Simulation summary

formula & space group & system & functional & result \\
\hline
Ag$_2$ZnSnS$_3$Te & Cm & - & DFT-PBEsol & lowest optical phonon frequency at Γ (imaginary shown as negative) 40.80 1/cm \\
Cs2Ac2SeS3 & Pm & -0.8% uniaxial strain along [100] & DFT-PBEsol & lowest optical phonon frequency at Γ (imaginary shown as negative) 40.87 1/cm; average high-frequency dielectric constant 4.768; directionally averaged long-wavelength refractive index 2.183 \\
Ta$_5$Mo$_2$ & R-3m & - & DFT (r2SCAN) & lowest optical phonon frequency at Γ (imaginary shown as negative) 110.8 1/cm \\
SrMn2C2 & I4/mmm & - & MACE-MPA-0 (machine-learned potential) & lowest optical phonon frequency at Γ (imaginary shown as negative) 65.22 1/cm \\
In$_3$PAsSb & C222 & - & PET-OMat-S (machine-learned potential) & lowest optical phonon frequency at Γ (imaginary shown as negative) 43.49 1/cm; Tr(κ$_L$)/3 at 300 K 9.348 W/m-K; mean κ$_{lat}$ of the monoisotopic crystal at T = 300 K 9.372 W/m-K \\
Al$_5$P$_4$As & I-4m2 & at 2 GPa & DFT (r2SCAN) & lowest optical phonon frequency at Γ (imaginary shown as negative) 93.62 1/cm; Tr(κ$_L$)/3 at 300 K 55.32 W/m-K; phonon thermal conductivity κ$_{ph}$ in the plane normal to c at 300 K 65.44 W/m-K; mean κ$_{lat}$ of the monoisotopic crystal at T = 300 K 55.32 W/m-K \\
Y2In2S & R-3m & +2% biaxial strain in the (0001) plane, other dimensions held & PET-MAD-S 1.6 (machine-learned potential) & lowest optical phonon frequency at Γ (imaginary shown as negative) 38.58 1/cm \\
WNi2 & Cmcm & - & DFT-PBEsol & lowest optical phonon frequency at Γ (imaginary shown as negative) 129.6 1/cm; electron-phonon coupling strength λ 0.183; mean free path l$_e$ of conduction electrons at 300 K 10.52 nm \\
CeIrPt & Imma & - & DFT-PBEsol & lowest optical phonon frequency at Γ (imaginary shown as negative) 40.81 1/cm \\
Ta$_2$WMo & Fm-3m & - & PET-MAD-S 1.6 (machine-learned potential) & lowest optical phonon frequency at Γ (imaginary shown as negative) 133.5 1/cm \\
CaPdAuGa & R3m & - & DFT-PBEsol & lowest optical phonon frequency at Γ (imaginary shown as negative) 71.99 1/cm; phonon contribution to the basal-plane electrical resistivity at 300 K 11.65 μΩ-cm; phonon contribution to the c-axis resistivity at 300 K 44.39 μΩ-cm; electron-phonon coupling strength λ 0.535; mean free path l$_e$ of conduction electrons at 300 K 7.108 nm \\
Fe$_5$Al$_4$Si & P4/mmm & - & DFT-PBEsol & lowest optical phonon frequency at Γ (imaginary shown as negative) 113.8 1/cm \\
SnHfS$_2$Se$_2$ & P3m1 & - & rVV10 & lowest optical phonon frequency at Γ (imaginary shown as negative) 13.94 1/cm \\
HfCo$_2$Cu & P4/mmm & on the lattice of HfRh2Cu & DFT-PBEsol & lowest optical phonon frequency at Γ (imaginary shown as negative) 109.0 1/cm \\
HgIn2PbBr4 & C2/m & - & hybrid DFT (HSE06) & lowest optical phonon frequency at Γ (imaginary shown as negative) 17.23 1/cm \\
PbO & P6$_3$/mmc & on the lattice of BaO & DFT (r2SCAN) & lowest optical phonon frequency at Γ (imaginary shown as negative) -220.4 1/cm \\
PtNi$_4$ & I4/m & -4.5% uniaxial strain along [110], other dimensions held & SevenNet-0 (machine-learned potential) & lowest optical phonon frequency at Γ (imaginary shown as negative) 136.4 1/cm \\
Mo$_2$Ag$_2$Cu & I4mm & at 8 GPa & DFT (r2SCAN) & lowest optical phonon frequency at Γ (imaginary shown as negative) 86.60 1/cm \\
Ag$_2$AsS$_3$ & Imm2 & -1.5% biaxial strain in the (100) plane & DFT-PBEsol & lowest optical phonon frequency at Γ (imaginary shown as negative) 37.56 1/cm \\
open-framework Si (Si24) & - & +0.5% biaxial strain in the (010) plane & DFT (r2SCAN) & lowest optical phonon frequency at Γ (imaginary shown as negative) 60.28 1/cm \\
Cs$_2$TeO$_4$ & I4/mmm & - & MACE-MPA-0 (machine-learned potential) & lowest optical phonon frequency at Γ (imaginary shown as negative) 69.60 1/cm \\
CO$_2$ & P4$_2$/mnm & - & DFT (LDA) & lowest optical phonon frequency at Γ (imaginary shown as negative) 136.1 1/cm \\
Cs$_6$OS$_2$ & P-3m1 & - & DFT (r2SCAN) & lowest optical phonon frequency at Γ (imaginary shown as negative) -29.00 1/cm; average high-frequency dielectric constant 3.832; directionally averaged long-wavelength refractive index 1.958; birefringence (n$_e$ − n$_o$) 0.011 \\
Tl2HgSiSe4 & I-42m & +3.6% shear strain between [110] and [001] & DFT-PBEsol & lowest optical phonon frequency at Γ (imaginary shown as negative) 23.96 1/cm \\